Calculated properties

Calculations on a Zn atom (bonded to 4 O at 1.91 to 2.00 Å) in a-InGaZnO4 (cooling rate 3 K/ps) (non-defective cell, melt-quench realization 4) with r2SCAN with semicore states (remark: such values missed their lab check; a learned potential made the glass; the sign means little, as η is near 1) yield a QCC C_Q for Zn-67 of -17.0 MHz.